At the DFT-r2SCAN level, the recoil ejection of ZrF from the surface of monoclinic ZrO2(-111), initially bare, with O replaced by 2 F at 6.8 per nm² (Zr at z_top − 2.95 Å (z_top = highest atom), ZrF kicked as one unit along the outward normal with its shared ligands, bonded to the surface via 4 Zr-O, 3 Zr-F and 1 F-Zr, A = 1.33 nm², T = 0 K) shows an average net atomic charge (Bader) per F atom bonded to it before the recoil is applied of -0.79 e, an average net atomic charge (Bader) per O atom bonded to it before the recoil is applied of -1.32 e and an average net atomic charge (Bader) per Zr atom bonded to it before the recoil is applied of 2.77 e.